- cubic GeTe(110) with a Pd7Se4(010) overlayer: r²SCAN+rVV10 with HSE06 band edges (remark: this method failed a lab check: a barrier's change between two metals on one substrate) electron barrier 0.53 eV, hole barrier -0.25 eV